DFT results

formula; system; method; remark; result
Ru(CO)2* dissociation into Ru(CO)* and CO* on Ru(10-11); -; optB88-vdW//rev-vdW-DF2; the same calculation in rev-vdW-DF2 missed its lab check; forward barrier Ea,fwd, referenced to the adsorbed reactant 0.31 eV
reaction SiN(C(CH3)(NCH3))(CH3)* → Me-amd* + Si* on Si-terminated NiSi2(111); Me-amd: N,N'-dimethylacetamidinate; optB88-vdW//rev-vdW-DF2; the same calculation in rev-vdW-DF2 missed its lab check; forward barrier Ea,fwd, referenced to the adsorbed reactant 0.52 eV
formation of MoO(NH2)Cl* and Cl* from MoO(NH2)Cl2* on the Mo/N-terminated β-Mo2N(001) slab; -; rev-vdW-DF2; "this method missed its lab check; the program warned about an electronic state"; forward barrier Ea,fwd, referenced to the adsorbed reactant 0.56 eV
loss of one Cl atom from adsorbed SiClN(CH3)2 to the surface, forming SiN(CH3)2* and Cl*, on Si-terminated MoSi2(112) in the tetragonal phase; -; optB88-vdW//rev-vdW-DF2; the same calculation in rev-vdW-DF2 missed its lab check; forward barrier Ea,fwd, referenced to the adsorbed reactant 0.46 eV
the reaction CH3CO* → CH2CO* + H* on Mo(110); -; rev-vdW-DF2; this method missed its lab check; forward barrier Ea,fwd, referenced to the adsorbed reactant 0.42 eV
H elimination from cyclo[CH2CH2CH2CH2CH2]* to give cyclo[CH2CH2CH2CH2CH]* + H* on the Si-terminated (011) face of IrSi (b < a < c); -; optB88-vdW//rev-vdW-DF2; the same calculation in rev-vdW-DF2 missed its lab check; "forward barrier Ea,fwd, referenced to the adsorbed reactant 1.09 eV; TS energy vs. gas-phase reactant 0.51 eV"
reaction Ti(N(CH3)2)(NH3)(Cp)* → Ti(N(CH3)2)(NH2)(Cp)* + H* on N/Ti-terminated TiN(100); -; RPBE//rev-vdW-DF2; -; forward barrier Ea,fwd, referenced to the adsorbed reactant 0.40 eV
reaction Ti(CH3NCH2)(N(CH3)2)Cl2* → Ti(N(CH3)2)Cl2* + CH3NCH2* on Si/Ti-terminated C54-TiSi2(131) (axes a < b < c); -; optB88-vdW//rev-vdW-DF2; the same calculation in rev-vdW-DF2 missed its lab check; forward barrier Ea,fwd, referenced to the adsorbed reactant 0.25 eV
SiOCH(CH2N(CH3)2)(CH3)* + I* formation from SiIOCH(CH2N(CH3)2)(CH3)* on (111)-oriented, Ni/Si-terminated NiSi; -; rev-vdW-DF2; this method missed its lab check; forward barrier Ea,fwd, referenced to the adsorbed reactant 0.03 eV
surface reaction AlH(CH3)Br_ads → Al(CH3)Br_ads + H_ads on Al3Sc(111), Al/Sc termination; -; rev-vdW-DF2; this method missed its lab check; "forward barrier Ea,fwd, referenced to the adsorbed reactant 0.01 eV; TS energy vs. gas-phase reactant -1.78 eV"
elementary step cyclo[CH(O)CHCH2CH2CHCH]* → 1,3-CHD* + O* over Rh(211); chd: 1,3-cyclohexadiene; rev-vdW-DF2; this method missed its lab check; forward barrier Ea,fwd, referenced to the adsorbed reactant 0.41 eV
Si3H8* → SiH3SiHSiH3* + H* on the Si-terminated TaSi2(10-12) surface; -; RPBE//rev-vdW-DF2; "the barrier may be too low, as DFT didn't follow the whole path; it probably has a faster way to split"; "forward barrier Ea,fwd, referenced to the adsorbed reactant 0.32 eV; TS energy vs. gas-phase reactant 0.23 eV"
surface reaction CH2N_ads → HCN_ads + H_ads on NiAl(110), Al/Ni termination; -; RPBE//rev-vdW-DF2; -; forward barrier Ea,fwd, referenced to the adsorbed reactant 1.44 eV
the reaction cyclo[CH2CH2CH2CH2CH]* → cyclo[CH2CH2CH2CHCH]* + H* on Ir(211); -; r2SCAN+rVV10//rev-vdW-DF2; the same calculation in rev-vdW-DF2 missed its lab check; forward barrier Ea,fwd, referenced to the adsorbed reactant 0.02 eV
the reaction AlH2F* → AlHF* + H* on Al/Ir-terminated IrAl(110); -; r2SCAN+rVV10//rev-vdW-DF2; "the same calculation in rev-vdW-DF2 missed its lab check; a bond is so stretched that an adsorbate may be little more than its pieces"; forward barrier Ea,fwd, referenced to the adsorbed reactant 0.13 eV
reaction Pt(acac)2* → Pt(acac)* + acac* on Si-terminated PtSi(011) (axes b < a < c); acac: acetylacetonate; rev-vdW-DF2; "this method missed its lab check; DFT didn't follow the whole path"; "forward barrier Ea,fwd, referenced to the adsorbed reactant 0.20 eV; TS energy vs. gas-phase reactant -1.91 eV"
reaction Me-amd* → CH3CNCH3* + CH3N* on Al-terminated RuAl(100); Me-amd: N,N'-dimethylacetamidinate; rev-vdW-DF2; this method missed its lab check; forward barrier Ea,fwd, referenced to the adsorbed reactant 1.19 eV
the reaction CH3CH2CH3* → CH3CH2CH2* + H* on Si-terminated tetragonal WSi2(112); -; rev-vdW-DF2; this method missed its lab check; "forward barrier Ea,fwd, referenced to the adsorbed reactant 1.41 eV; TS energy vs. gas-phase reactant 1.08 eV"
the reaction CH3C* → CH2C* + H* on Al-terminated θ-CuAl2(001); -; RPBE//rev-vdW-DF2; the surface itself rearranges; forward barrier Ea,fwd, referenced to the adsorbed reactant 1.46 eV
the reaction CH3C(CH2)NCHC* → CH3C(CH)NCHC* + H* on Si-terminated CoSi2(111); -; optB88-vdW//rev-vdW-DF2; the same calculation in rev-vdW-DF2 missed its lab check; forward barrier Ea,fwd, referenced to the adsorbed reactant 0.25 eV
SiHOC(CH3)(CHC(CH3)(O))(a) fragmentation to acac(a) + SiH(a) on (110)-oriented CsCl-type RuSi with Ru and Si in the terminating layer; acac: acetylacetonate; optB88-vdW//rev-vdW-DF2; "the same calculation in rev-vdW-DF2 missed its lab check; close to its periodic image, so may depend on the cell's size"; forward barrier Ea,fwd, referenced to the adsorbed reactant 0.81 eV
surface reaction CH3CHCHC_ads → CH3CCHC_ads + H_ads on CoSi(100), Co/Si termination; -; optB88-vdW//rev-vdW-DF2; the same calculation in rev-vdW-DF2 missed its lab check; forward barrier Ea,fwd, referenced to the adsorbed reactant 0.81 eV
the reaction Al(N(CH3)2)F* → AlF* + N(CH3)2* on Al/Rh-terminated RhAl(110); -; r2SCAN+rVV10//rev-vdW-DF2; the same calculation in rev-vdW-DF2 missed its lab check; forward barrier Ea,fwd, referenced to the adsorbed reactant 0.59 eV
the reaction Al(N(CH3)2)Br2* → AlBr2* + N(CH3)2* on Al-terminated Al3Ta(110); -; r2SCAN+rVV10//rev-vdW-DF2; the same calculation in rev-vdW-DF2 missed its lab check; "forward barrier Ea,fwd, referenced to the adsorbed reactant 1.19 eV; TS energy vs. gas-phase reactant -1.79 eV"